DFT results

* Cd6Te3S2Se in Cm: DFT (LDA) (remark: doubtful: it includes the strain energy of another functional's geometry) energy of mixing from Cd6S5Se and Cd6Te5Se in the P31m structure 16.14 meV/atom